Relaxed structures from a DFT study of an adlayer of CHC on Al/Cu-terminated η2-CuAl(001) (axes b < c < a)

They can include metastable forms and reference structures, such as a clean host or a free molecule. Learned potentials proposed many of the starting structures, and made any amorphous part.

A slab (Al60C2Cu55H), relaxed in rev-vdW-DF2 with the first 80 atoms held:
118
Lattice="11.861 0 0 -5.7262 10.3872 0 0 0 30" pbc="T T F"
Al 3.222 1.439 6
Cu 5.719 1.651 6.026
Al -0.295 3.516 6
Cu 2.202 3.728 6.026
Al 8.048 5.594 6
Cu -1.315 5.806 6.026
Al 4.531 7.671 6
Cu 7.028 7.883 6.026
Al 1.013 9.749 6
Cu 3.511 9.961 6.026
Al 8.217 1.863 6.053
Al 4.699 3.94 6.053
Al 1.182 6.018 6.053
Al -2.335 8.095 6.053
Al 6.008 10.173 6.053
Cu 1.074 1.818 7.314
Cu 9.417 3.895 7.314
Cu 5.9 5.973 7.314
Cu 2.382 8.05 7.314
Cu -1.135 10.128 7.314
Cu 10.333 1.429 7.399
Cu 6.815 3.507 7.399
Cu 3.298 5.584 7.399
Cu -0.219 7.662 7.399
Cu -3.737 9.739 7.399
Al 5.745 1.694 8.638
Al 2.228 3.772 8.638
Al -1.29 5.849 8.638
Al 7.054 7.926 8.638
Al 3.536 10.004 8.638
Al 2.954 0.985 8.86
Al -0.563 3.063 8.86
Al 7.78 5.14 8.86
Al 4.263 7.217 8.86
Al 0.745 9.295 8.86
Al 0.163 0.276 9.083
Al 8.507 2.353 9.083
Al 4.989 4.431 9.083
Al 1.472 6.508 9.083
Al -2.046 8.586 9.083
Cu 7.436 0.541 10.321
Cu 3.919 2.618 10.321
Cu 0.401 4.696 10.321
Cu -3.116 6.773 10.321
Cu 5.227 8.851 10.321
Cu 4.834 0.152 10.406
Cu 1.317 2.229 10.406
Cu -2.201 4.307 10.406
Cu 6.143 6.384 10.406
Cu 2.625 8.462 10.406
Al 9.552 0.107 11.668
Cu 0.189 0.319 11.694
Al 2.686 0.531 11.72
Al 6.035 2.185 11.668
Cu 8.532 2.397 11.694
Al -0.832 2.608 11.72
Al 2.517 4.262 11.668
Cu 5.015 4.474 11.694
Al 7.512 4.686 11.72
Al -1 6.34 11.668
Cu 1.497 6.551 11.694
Al 3.995 6.763 11.72
Al -4.518 8.417 11.668
Cu -2.02 8.629 11.694
Al 0.477 8.841 11.72
Cu 7.404 0.486 12.982
Cu 3.886 2.564 12.982
Cu 0.369 4.641 12.982
Cu -3.148 6.718 12.982
Cu 5.195 8.796 12.982
Cu 4.802 0.097 13.067
Cu 1.284 2.175 13.067
Cu -2.233 4.252 13.067
Cu 6.111 6.33 13.067
Cu 2.593 8.407 13.067
Al 0.214 0.362 14.305
Al 8.557 2.44 14.305
Al 5.04 4.517 14.305
Al 1.523 6.595 14.305
Al -1.995 8.672 14.305
Al 5.783 1.766 14.543
Al 2.274 3.847 14.514
Al 3.582 10.083 14.519
Al -1.264 5.869 14.582
Al 7.065 7.94 14.607
Al -0.495 3.083 14.748
Al 4.241 7.284 14.737
Al 0.788 9.361 14.746
Al 2.982 1.037 14.752
Al 7.802 5.176 14.751
Cu -0.266 7.54 15.991
Cu -3.832 9.608 16.044
Cu 10.243 1.303 16.065
Cu 6.729 3.383 16.096
Cu 3.199 5.451 16.063
Cu -2.844 7.2 16.113
Cu 7.687 0.99 16.189
Cu 4.172 3.061 16.188
Cu 0.663 5.14 16.189
Cu 5.471 9.312 16.193
Al 0.577 0.976 17.143
Al 8.957 3.11 17.121
Al 5.394 5.208 17.101
Al 1.869 7.225 17.144
Al -1.657 9.241 17.148
Cu 4.32 7.393 17.24
Cu 3.041 1.119 17.261
Al 5.503 1.302 17.31
Cu -0.466 3.209 17.273
Al 1.994 3.376 17.299
Cu 7.824 5.302 17.278
Cu 0.81 9.45 17.26
Al 3.291 9.625 17.307
Al 6.761 7.72 17.548
Al -1.32 5.488 17.563
C -2.733 6.63 18.176
C 8 6.945 18.884
H 7.871 6.682 19.945

A slab (Al60C2Cu55H), relaxed in rev-vdW-DF2 with the first 80 atoms held:
118
Lattice="11.861 0 0 -5.7262 10.3872 0 0 0 30" pbc="T T F"
Al 3.222 1.439 6
Cu 5.719 1.651 6.026
Al -0.295 3.516 6
Cu 2.202 3.728 6.026
Al 8.048 5.594 6
Cu -1.315 5.806 6.026
Al 4.531 7.671 6
Cu 7.028 7.883 6.026
Al 1.013 9.749 6
Cu 3.511 9.961 6.026
Al 8.217 1.863 6.053
Al 4.699 3.94 6.053
Al 1.182 6.018 6.053
Al -2.335 8.095 6.053
Al 6.008 10.173 6.053
Cu 1.074 1.818 7.314
Cu 9.417 3.895 7.314
Cu 5.9 5.973 7.314
Cu 2.382 8.05 7.314
Cu -1.135 10.128 7.314
Cu 10.333 1.429 7.399
Cu 6.815 3.507 7.399
Cu 3.298 5.584 7.399
Cu -0.219 7.662 7.399
Cu -3.737 9.739 7.399
Al 5.745 1.694 8.638
Al 2.228 3.772 8.638
Al -1.29 5.849 8.638
Al 7.054 7.926 8.638
Al 3.536 10.004 8.638
Al 2.954 0.985 8.86
Al -0.563 3.063 8.86
Al 7.78 5.14 8.86
Al 4.263 7.217 8.86
Al 0.745 9.295 8.86
Al 0.163 0.276 9.083
Al 8.507 2.353 9.083
Al 4.989 4.431 9.083
Al 1.472 6.508 9.083
Al -2.046 8.586 9.083
Cu 7.436 0.541 10.321
Cu 3.919 2.618 10.321
Cu 0.401 4.696 10.321
Cu -3.116 6.773 10.321
Cu 5.227 8.851 10.321
Cu 4.834 0.152 10.406
Cu 1.317 2.229 10.406
Cu -2.201 4.307 10.406
Cu 6.143 6.384 10.406
Cu 2.625 8.462 10.406
Al 9.552 0.107 11.668
Cu 0.189 0.319 11.694
Al 2.686 0.531 11.72
Al 6.035 2.185 11.668
Cu 8.532 2.397 11.694
Al -0.832 2.608 11.72
Al 2.517 4.262 11.668
Cu 5.015 4.474 11.694
Al 7.512 4.686 11.72
Al -1 6.34 11.668
Cu 1.497 6.551 11.694
Al 3.995 6.763 11.72
Al -4.518 8.417 11.668
Cu -2.02 8.629 11.694
Al 0.477 8.841 11.72
Cu 7.404 0.486 12.982
Cu 3.886 2.564 12.982
Cu 0.369 4.641 12.982
Cu -3.148 6.718 12.982
Cu 5.195 8.796 12.982
Cu 4.802 0.097 13.067
Cu 1.284 2.175 13.067
Cu -2.233 4.252 13.067
Cu 6.111 6.33 13.067
Cu 2.593 8.407 13.067
Al 0.214 0.362 14.305
Al 8.557 2.44 14.305
Al 5.04 4.517 14.305
Al 1.523 6.595 14.305
Al -1.995 8.672 14.305
Al 5.79 1.763 14.527
Al 2.305 3.826 14.501
Al 7.083 7.994 14.53
Al 3.579 10.065 14.526
Al -1.297 5.865 14.581
Al 2.979 1.028 14.749
Al -0.529 3.054 14.716
Al 0.779 9.36 14.716
Al 7.769 5.194 14.757
Al 4.277 7.259 14.771
Cu -0.29 7.543 15.925
Cu 0.635 5.04 15.955
Cu 10.237 1.274 16.081
Cu 6.762 3.355 16.091
Cu 3.181 5.432 16.11
Cu -2.858 7.182 16.117
Cu -3.819 9.581 16.084
Cu 7.68 0.933 16.173
Cu 4.189 3.04 16.174
Cu 5.459 9.253 16.2
Al 0.572 0.981 17.118
Al 8.954 3.068 17.149
Al 5.44 5.132 17.113
Cu -0.469 3.23 17.223
Cu 0.81 9.37 17.236
Cu 3.035 1.129 17.26
Al 5.485 1.23 17.265
Al 1.992 3.395 17.277
Cu 7.985 5.304 17.279
Cu 4.282 7.309 17.299
Al 6.829 7.509 17.302
Al 3.224 9.485 17.252
Al -1.821 9.229 17.491
Al -1.27 5.63 17.558
Al 1.689 6.879 17.566
C -0.469 7.951 18.013
C 0.031 6.833 18.748
H -0.132 6.773 19.835

A slab (Al60C2Cu55H), relaxed in rev-vdW-DF2 with the first 80 atoms held:
118
Lattice="11.861 0 0 -5.7262 10.3872 0 0 0 30" pbc="T T F"
Al 3.222 1.439 6
Cu 5.719 1.651 6.026
Al -0.295 3.516 6
Cu 2.202 3.728 6.026
Al 8.048 5.594 6
Cu -1.315 5.806 6.026
Al 4.531 7.671 6
Cu 7.028 7.883 6.026
Al 1.013 9.749 6
Cu 3.511 9.961 6.026
Al 8.217 1.863 6.053
Al 4.699 3.94 6.053
Al 1.182 6.018 6.053
Al -2.335 8.095 6.053
Al 6.008 10.173 6.053
Cu 1.074 1.818 7.314
Cu 9.417 3.895 7.314
Cu 5.9 5.973 7.314
Cu 2.382 8.05 7.314
Cu -1.135 10.128 7.314
Cu 10.333 1.429 7.399
Cu 6.815 3.507 7.399
Cu 3.298 5.584 7.399
Cu -0.219 7.662 7.399
Cu -3.737 9.739 7.399
Al 5.745 1.694 8.638
Al 2.228 3.772 8.638
Al -1.29 5.849 8.638
Al 7.054 7.926 8.638
Al 3.536 10.004 8.638
Al 2.954 0.985 8.86
Al -0.563 3.063 8.86
Al 7.78 5.14 8.86
Al 4.263 7.217 8.86
Al 0.745 9.295 8.86
Al 0.163 0.276 9.083
Al 8.507 2.353 9.083
Al 4.989 4.431 9.083
Al 1.472 6.508 9.083
Al -2.046 8.586 9.083
Cu 7.436 0.541 10.321
Cu 3.919 2.618 10.321
Cu 0.401 4.696 10.321
Cu -3.116 6.773 10.321
Cu 5.227 8.851 10.321
Cu 4.834 0.152 10.406
Cu 1.317 2.229 10.406
Cu -2.201 4.307 10.406
Cu 6.143 6.384 10.406
Cu 2.625 8.462 10.406
Al 9.552 0.107 11.668
Cu 0.189 0.319 11.694
Al 2.686 0.531 11.72
Al 6.035 2.185 11.668
Cu 8.532 2.397 11.694
Al -0.832 2.608 11.72
Al 2.517 4.262 11.668
Cu 5.015 4.474 11.694
Al 7.512 4.686 11.72
Al -1 6.34 11.668
Cu 1.497 6.551 11.694
Al 3.995 6.763 11.72
Al -4.518 8.417 11.668
Cu -2.02 8.629 11.694
Al 0.477 8.841 11.72
Cu 7.404 0.486 12.982
Cu 3.886 2.564 12.982
Cu 0.369 4.641 12.982
Cu -3.148 6.718 12.982
Cu 5.195 8.796 12.982
Cu 4.802 0.097 13.067
Cu 1.284 2.175 13.067
Cu -2.233 4.252 13.067
Cu 6.111 6.33 13.067
Cu 2.593 8.407 13.067
Al 0.214 0.362 14.305
Al 8.557 2.44 14.305
Al 5.04 4.517 14.305
Al 1.523 6.595 14.305
Al -1.995 8.672 14.305
Al 5.797 1.741 14.516
Al 2.248 3.852 14.52
Al -1.239 5.917 14.53
Al 3.563 10.096 14.514
Al 7.057 7.928 14.606
Al 2.98 1.035 14.735
Al 7.832 5.159 14.745
Al -0.531 3.103 14.754
Al 4.286 7.269 14.787
Al 0.773 9.338 14.752
Cu 6.693 3.368 16.035
Cu -3.812 9.638 16.036
Cu 10.221 1.305 16.091
Cu 4.11 2.964 16.065
Cu 3.236 5.429 16.062
Cu -0.29 7.523 16.084
Cu 5.483 9.273 16.094
Cu 7.694 0.977 16.201
Cu 0.641 5.147 16.2
Cu -2.861 7.226 16.155
Al 0.551 1.01 17.126
Al 8.848 3.148 17.11
Al 1.947 7.194 17.145
Al -1.618 9.293 17.145
Cu 7.624 5.444 17.222
Cu 3.021 1.128 17.272
Al 5.519 1.318 17.318
Cu -0.54 3.255 17.26
Al 1.974 3.397 17.313
Al -1.621 5.488 17.306
Cu 4.494 7.286 17.306
Cu 0.871 9.429 17.265
Al 3.358 9.572 17.296
Al 5.121 4.621 17.503
Al 7.117 7.952 17.578
C 6 6.083 18.362
C 5.99 7.295 19.011
H 5.432 7.563 19.915

A slab (Al60C2Cu55H), relaxed in rev-vdW-DF2 with the first 80 atoms held:
118
Lattice="11.861 0 0 -5.7262 10.3872 0 0 0 30" pbc="T T F"
Al 3.222 1.439 6
Cu 5.719 1.651 6.026
Al -0.295 3.516 6
Cu 2.202 3.728 6.026
Al 8.048 5.594 6
Cu -1.315 5.806 6.026
Al 4.531 7.671 6
Cu 7.028 7.883 6.026
Al 1.013 9.749 6
Cu 3.511 9.961 6.026
Al 8.217 1.863 6.053
Al 4.699 3.94 6.053
Al 1.182 6.018 6.053
Al -2.335 8.095 6.053
Al 6.008 10.173 6.053
Cu 1.074 1.818 7.314
Cu 9.417 3.895 7.314
Cu 5.9 5.973 7.314
Cu 2.382 8.05 7.314
Cu -1.135 10.128 7.314
Cu 10.333 1.429 7.399
Cu 6.815 3.507 7.399
Cu 3.298 5.584 7.399
Cu -0.219 7.662 7.399
Cu -3.737 9.739 7.399
Al 5.745 1.694 8.638
Al 2.228 3.772 8.638
Al -1.29 5.849 8.638
Al 7.054 7.926 8.638
Al 3.536 10.004 8.638
Al 2.954 0.985 8.86
Al -0.563 3.063 8.86
Al 7.78 5.14 8.86
Al 4.263 7.217 8.86
Al 0.745 9.295 8.86
Al 0.163 0.276 9.083
Al 8.507 2.353 9.083
Al 4.989 4.431 9.083
Al 1.472 6.508 9.083
Al -2.046 8.586 9.083
Cu 7.436 0.541 10.321
Cu 3.919 2.618 10.321
Cu 0.401 4.696 10.321
Cu -3.116 6.773 10.321
Cu 5.227 8.851 10.321
Cu 4.834 0.152 10.406
Cu 1.317 2.229 10.406
Cu -2.201 4.307 10.406
Cu 6.143 6.384 10.406
Cu 2.625 8.462 10.406
Al 9.552 0.107 11.668
Cu 0.189 0.319 11.694
Al 2.686 0.531 11.72
Al 6.035 2.185 11.668
Cu 8.532 2.397 11.694
Al -0.832 2.608 11.72
Al 2.517 4.262 11.668
Cu 5.015 4.474 11.694
Al 7.512 4.686 11.72
Al -1 6.34 11.668
Cu 1.497 6.551 11.694
Al 3.995 6.763 11.72
Al -4.518 8.417 11.668
Cu -2.02 8.629 11.694
Al 0.477 8.841 11.72
Cu 7.404 0.486 12.982
Cu 3.886 2.564 12.982
Cu 0.369 4.641 12.982
Cu -3.148 6.718 12.982
Cu 5.195 8.796 12.982
Cu 4.802 0.097 13.067
Cu 1.284 2.175 13.067
Cu -2.233 4.252 13.067
Cu 6.111 6.33 13.067
Cu 2.593 8.407 13.067
Al 0.214 0.362 14.305
Al 8.557 2.44 14.305
Al 5.04 4.517 14.305
Al 1.523 6.595 14.305
Al -1.995 8.672 14.305
Al 5.789 1.764 14.536
Al 2.292 3.841 14.515
Al 7.098 7.995 14.528
Al 3.576 10.067 14.532
Al -1.297 5.894 14.574
Al -0.522 3.07 14.714
Al 0.777 9.353 14.723
Al 2.983 1.033 14.757
Al 7.778 5.208 14.759
Al 4.285 7.259 14.768
Cu 0.623 5.092 16.027
Cu -0.267 7.535 15.984
Cu 10.245 1.288 16.065
Cu 6.754 3.377 16.087
Cu 3.161 5.462 16.12
Cu -3.826 9.595 16.073
Cu 7.704 0.988 16.177
Cu 4.181 3.061 16.179
Cu -2.819 7.207 16.222
Cu 5.459 9.267 16.192
Al 0.578 0.99 17.116
Al 8.973 3.113 17.137
Al 5.413 5.147 17.114
Al -1.615 9.281 17.112
Cu -0.466 3.216 17.201
Cu 0.829 9.445 17.205
Cu 3.043 1.14 17.254
Al 5.519 1.301 17.298
Al 1.984 3.405 17.279
Cu 7.923 5.314 17.281
Cu 4.296 7.341 17.293
Al 6.818 7.53 17.3
Al 3.25 9.549 17.274
Al 1.714 7.071 17.476
Al -1.38 5.576 17.552
C -0.082 6.229 18.921
C 0.963 6.614 19.499
H 1.595 6.825 20.348

A slab (Al60C10Cu55H5), relaxed in rev-vdW-DF2 with the first 80 atoms held:
130
Lattice="11.861 0 0 -5.7262 10.3872 0 0 0 30" pbc="T T F"
Al 3.222 1.439 6
Cu 5.719 1.651 6.026
Al -0.295 3.516 6
Cu 2.202 3.728 6.026
Al 8.048 5.594 6
Cu -1.315 5.806 6.026
Al 4.531 7.671 6
Cu 7.028 7.883 6.026
Al 1.013 9.749 6
Cu 3.511 9.961 6.026
Al 8.217 1.863 6.053
Al 4.699 3.94 6.053
Al 1.182 6.018 6.053
Al -2.335 8.095 6.053
Al 6.008 10.173 6.053
Cu 1.074 1.818 7.314
Cu 9.417 3.895 7.314
Cu 5.9 5.973 7.314
Cu 2.382 8.05 7.314
Cu -1.135 10.128 7.314
Cu 10.333 1.429 7.399
Cu 6.815 3.507 7.399
Cu 3.298 5.584 7.399
Cu -0.219 7.662 7.399
Cu -3.737 9.739 7.399
Al 5.745 1.694 8.638
Al 2.228 3.772 8.638
Al -1.29 5.849 8.638
Al 7.054 7.926 8.638
Al 3.536 10.004 8.638
Al 2.954 0.985 8.86
Al -0.563 3.063 8.86
Al 7.78 5.14 8.86
Al 4.263 7.217 8.86
Al 0.745 9.295 8.86
Al 0.163 0.276 9.083
Al 8.507 2.353 9.083
Al 4.989 4.431 9.083
Al 1.472 6.508 9.083
Al -2.046 8.586 9.083
Cu 7.436 0.541 10.321
Cu 3.919 2.618 10.321
Cu 0.401 4.696 10.321
Cu -3.116 6.773 10.321
Cu 5.227 8.851 10.321
Cu 4.834 0.152 10.406
Cu 1.317 2.229 10.406
Cu -2.201 4.307 10.406
Cu 6.143 6.384 10.406
Cu 2.625 8.462 10.406
Al 9.552 0.107 11.668
Cu 0.189 0.319 11.694
Al 2.686 0.531 11.72
Al 6.035 2.185 11.668
Cu 8.532 2.397 11.694
Al -0.832 2.608 11.72
Al 2.517 4.262 11.668
Cu 5.015 4.474 11.694
Al 7.512 4.686 11.72
Al -1 6.34 11.668
Cu 1.497 6.551 11.694
Al 3.995 6.763 11.72
Al -4.518 8.417 11.668
Cu -2.02 8.629 11.694
Al 0.477 8.841 11.72
Cu 7.404 0.486 12.982
Cu 3.886 2.564 12.982
Cu 0.369 4.641 12.982
Cu -3.148 6.718 12.982
Cu 5.195 8.796 12.982
Cu 4.802 0.097 13.067
Cu 1.284 2.175 13.067
Cu -2.233 4.252 13.067
Cu 6.111 6.33 13.067
Cu 2.593 8.407 13.067
Al 0.214 0.362 14.305
Al 8.557 2.44 14.305
Al 5.04 4.517 14.305
Al 1.523 6.595 14.305
Al -1.995 8.672 14.305
Al 5.771 1.752 14.527
Al 2.246 3.793 14.533
Al 7.085 7.95 14.522
Al 3.578 10.088 14.486
Al -1.352 5.832 14.64
Al 2.968 0.986 14.688
Al 7.798 5.168 14.746
Al 4.242 7.237 14.7
Al 0.796 9.333 14.721
Al -0.539 3.03 14.785
Cu -0.32 7.596 15.923
Cu 4.122 3.007 16.018
Cu 6.753 3.361 15.997
Cu 0.619 5.047 15.953
Cu 5.432 9.121 16.003
Cu -3.859 9.591 15.985
Cu 7.572 0.873 16.124
Cu 10.293 1.182 16.121
Cu 3.236 5.413 16.077
Cu -2.894 7.207 16.095
Cu 2.739 1.267 17.172
Cu 8.056 5.185 17.242
Cu 4.365 7.249 17.229
Al 3.293 9.535 17.242
Cu -0.652 3.33 17.279
Cu 0.7 9.507 17.313
Al 8.69 2.532 17.447
Al 1.896 7.041 17.424
Al 5.368 1.449 17.5
Al 2.133 3.734 17.475
Al 5.445 4.931 17.457
Al 6.887 7.468 17.47
Al -1.944 9.38 17.488
Al -1.024 5.959 17.614
Al 0.315 0.268 17.685
C 0.139 7.633 18.072
C 1.14 1.953 18.256
C 9.503 3.97 18.361
C -0.616 8.62 18.752
C 5.44 2.891 18.888
C -2.308 5.229 18.89
C 1.053 3.117 18.957
C 6.842 8.762 18.993
C 5.291 4.003 19.456
H 0.43 3.349 19.831
H -2.846 5.583 19.784
H -0.378 8.905 19.788
C -5.252 9.722 19.753
H 5.176 4.646 20.315
H -5.398 10.383 20.59

A slab (Al60C10Cu55H5), relaxed in rev-vdW-DF2 with the first 80 atoms held:
130
Lattice="11.861 0 0 -5.7262 10.3872 0 0 0 30" pbc="T T F"
Al 3.222 1.439 6
Cu 5.719 1.651 6.026
Al -0.295 3.516 6
Cu 2.202 3.728 6.026
Al 8.048 5.594 6
Cu -1.315 5.806 6.026
Al 4.531 7.671 6
Cu 7.028 7.883 6.026
Al 1.013 9.749 6
Cu 3.511 9.961 6.026
Al 8.217 1.863 6.053
Al 4.699 3.94 6.053
Al 1.182 6.018 6.053
Al -2.335 8.095 6.053
Al 6.008 10.173 6.053
Cu 1.074 1.818 7.314
Cu 9.417 3.895 7.314
Cu 5.9 5.973 7.314
Cu 2.382 8.05 7.314
Cu -1.135 10.128 7.314
Cu 10.333 1.429 7.399
Cu 6.815 3.507 7.399
Cu 3.298 5.584 7.399
Cu -0.219 7.662 7.399
Cu -3.737 9.739 7.399
Al 5.745 1.694 8.638
Al 2.228 3.772 8.638
Al -1.29 5.849 8.638
Al 7.054 7.926 8.638
Al 3.536 10.004 8.638
Al 2.954 0.985 8.86
Al -0.563 3.063 8.86
Al 7.78 5.14 8.86
Al 4.263 7.217 8.86
Al 0.745 9.295 8.86
Al 0.163 0.276 9.083
Al 8.507 2.353 9.083
Al 4.989 4.431 9.083
Al 1.472 6.508 9.083
Al -2.046 8.586 9.083
Cu 7.436 0.541 10.321
Cu 3.919 2.618 10.321
Cu 0.401 4.696 10.321
Cu -3.116 6.773 10.321
Cu 5.227 8.851 10.321
Cu 4.834 0.152 10.406
Cu 1.317 2.229 10.406
Cu -2.201 4.307 10.406
Cu 6.143 6.384 10.406
Cu 2.625 8.462 10.406
Al 9.552 0.107 11.668
Cu 0.189 0.319 11.694
Al 2.686 0.531 11.72
Al 6.035 2.185 11.668
Cu 8.532 2.397 11.694
Al -0.832 2.608 11.72
Al 2.517 4.262 11.668
Cu 5.015 4.474 11.694
Al 7.512 4.686 11.72
Al -1 6.34 11.668
Cu 1.497 6.551 11.694
Al 3.995 6.763 11.72
Al -4.518 8.417 11.668
Cu -2.02 8.629 11.694
Al 0.477 8.841 11.72
Cu 7.404 0.486 12.982
Cu 3.886 2.564 12.982
Cu 0.369 4.641 12.982
Cu -3.148 6.718 12.982
Cu 5.195 8.796 12.982
Cu 4.802 0.097 13.067
Cu 1.284 2.175 13.067
Cu -2.233 4.252 13.067
Cu 6.111 6.33 13.067
Cu 2.593 8.407 13.067
Al 0.214 0.362 14.305
Al 8.557 2.44 14.305
Al 5.04 4.517 14.305
Al 1.523 6.595 14.305
Al -1.995 8.672 14.305
Al 5.782 1.759 14.524
Al -1.239 5.854 14.546
Al 2.233 3.778 14.598
Al 7.051 7.979 14.578
Al 2.977 1.013 14.746
Al -0.553 3.086 14.694
Al 7.802 5.151 14.675
Al 0.749 9.337 14.676
Al 3.505 9.944 14.719
Al 4.289 7.257 14.789
Cu -0.284 7.529 15.944
Cu 10.191 1.355 16.001
Cu 6.765 3.371 15.999
Cu 3.171 5.436 16.027
Cu -2.846 7.12 15.995
Cu -3.745 9.565 16.036
Cu 7.697 0.993 16.101
Cu 4.175 2.986 16.103
Cu 0.59 5.088 16.161
Cu 5.456 9.22 16.186
Al 5.383 5.206 17.085
Cu 1.043 9.324 17.137
Cu -0.55 3.227 17.197
Cu 7.818 5.269 17.181
Cu 2.995 0.976 17.309
Cu 4.051 7.418 17.289
Al 0.474 0.922 17.373
Al 5.648 1.14 17.403
Al 8.831 3.004 17.436
Al -1.584 9.035 17.432
Al 1.901 3.422 17.501
Al -1.533 5.568 17.542
Al 1.538 6.852 17.515
Al 7.133 7.583 17.514
C 4.314 2.322 18.136
Al 9.228 0.076 18.244
C 5.453 9.982 18.288
C 2.505 8.732 18.359
C 5.758 8.629 18.468
C 3.203 2.691 18.832
C -1.483 7.031 18.908
C 2.553 7.535 19.021
H 5.077 8.013 19.101
C 8.627 1.644 19.301
C -1.599 8.158 19.456
C 8.293 2.767 19.709
H 3.079 2.492 19.908
H 3.051 7.308 19.974
H 7.994 3.657 20.233
H -1.679 8.82 20.306

A slab (Al60C10Cu55H5), relaxed in rev-vdW-DF2 with the first 80 atoms held:
130
Lattice="11.861 0 0 -5.7262 10.3872 0 0 0 30" pbc="T T F"
Al 3.222 1.439 6
Cu 5.719 1.651 6.026
Al -0.295 3.516 6
Cu 2.202 3.728 6.026
Al 8.048 5.594 6
Cu -1.315 5.806 6.026
Al 4.531 7.671 6
Cu 7.028 7.883 6.026
Al 1.013 9.749 6
Cu 3.511 9.961 6.026
Al 8.217 1.863 6.053
Al 4.699 3.94 6.053
Al 1.182 6.018 6.053
Al -2.335 8.095 6.053
Al 6.008 10.173 6.053
Cu 1.074 1.818 7.314
Cu 9.417 3.895 7.314
Cu 5.9 5.973 7.314
Cu 2.382 8.05 7.314
Cu -1.135 10.128 7.314
Cu 10.333 1.429 7.399
Cu 6.815 3.507 7.399
Cu 3.298 5.584 7.399
Cu -0.219 7.662 7.399
Cu -3.737 9.739 7.399
Al 5.745 1.694 8.638
Al 2.228 3.772 8.638
Al -1.29 5.849 8.638
Al 7.054 7.926 8.638
Al 3.536 10.004 8.638
Al 2.954 0.985 8.86
Al -0.563 3.063 8.86
Al 7.78 5.14 8.86
Al 4.263 7.217 8.86
Al 0.745 9.295 8.86
Al 0.163 0.276 9.083
Al 8.507 2.353 9.083
Al 4.989 4.431 9.083
Al 1.472 6.508 9.083
Al -2.046 8.586 9.083
Cu 7.436 0.541 10.321
Cu 3.919 2.618 10.321
Cu 0.401 4.696 10.321
Cu -3.116 6.773 10.321
Cu 5.227 8.851 10.321
Cu 4.834 0.152 10.406
Cu 1.317 2.229 10.406
Cu -2.201 4.307 10.406
Cu 6.143 6.384 10.406
Cu 2.625 8.462 10.406
Al 9.552 0.107 11.668
Cu 0.189 0.319 11.694
Al 2.686 0.531 11.72
Al 6.035 2.185 11.668
Cu 8.532 2.397 11.694
Al -0.832 2.608 11.72
Al 2.517 4.262 11.668
Cu 5.015 4.474 11.694
Al 7.512 4.686 11.72
Al -1 6.34 11.668
Cu 1.497 6.551 11.694
Al 3.995 6.763 11.72
Al -4.518 8.417 11.668
Cu -2.02 8.629 11.694
Al 0.477 8.841 11.72
Cu 7.404 0.486 12.982
Cu 3.886 2.564 12.982
Cu 0.369 4.641 12.982
Cu -3.148 6.718 12.982
Cu 5.195 8.796 12.982
Cu 4.802 0.097 13.067
Cu 1.284 2.175 13.067
Cu -2.233 4.252 13.067
Cu 6.111 6.33 13.067
Cu 2.593 8.407 13.067
Al 0.214 0.362 14.305
Al 8.557 2.44 14.305
Al 5.04 4.517 14.305
Al 1.523 6.595 14.305
Al -1.995 8.672 14.305
Al 5.792 1.734 14.538
Al 2.233 3.792 14.543
Al 7.1 7.956 14.52
Al -1.297 5.891 14.567
Al 3.51 10.043 14.594
Al 2.96 0.978 14.683
Al 7.781 5.147 14.672
Al 4.256 7.233 14.73
Al -0.524 3.074 14.755
Al 0.772 9.351 14.759
Cu 4.147 2.977 15.982
Cu 6.724 3.392 16.01
Cu 0.617 5.052 15.99
Cu 3.238 5.41 16.033
Cu -0.284 7.528 15.982
Cu 5.434 9.146 16.004
Cu -3.81 9.564 16.009
Cu 10.321 1.27 16.072
Cu -2.902 7.171 16.07
Cu 7.609 0.969 16.191
Al 8.94 3.041 17.142
Cu 2.799 1.237 17.169
Cu 7.87 5.287 17.169
Cu 4.165 7.371 17.235
Cu -0.367 3.127 17.268
Cu 0.954 9.303 17.357
Al -1.72 9.47 17.392
Al 5.468 1.443 17.522
Al 2.295 3.705 17.494
Al 5.339 5.008 17.45
Al -1.478 5.49 17.509
Al 6.838 7.529 17.473
Al 3.523 10.027 17.497
Al 0.373 0.267 17.687
Al 1.169 6.453 17.955
C -0.625 7.956 17.982
C 1.227 1.938 18.272
C 2.629 8.544 18.324
C -0.616 6.807 18.817
C 5.387 2.914 18.872
C 1.122 3.135 18.936
C 2.704 7.308 18.87
C 6.789 8.78 19.027
C 5.18 4.035 19.411
H 3.362 6.964 19.68
H 0.5 3.389 19.805
C -5.327 9.739 19.78
H -0.926 6.881 19.871
H 5.044 4.641 20.296
H 0.233 0.023 20.604
